Calculated properties

formula  symmetry  functional  result
Ac2NiPd  Amm2, no. 38  r²SCAN  volumetric mass density 9.54 g/cm³; formation energy ΔE_cp relative to the most competing phases 38 meV per atom; cohesion energy 4.44 eV atom⁻¹; density of states at the Fermi level 0.68 per eV per atom
BaCoSi2O6  Pmmm, no. 47  r²SCAN+U  volumetric mass density 5.51 g/cm³; formation energy ΔE_cp relative to the most competing phases 567 meV per atom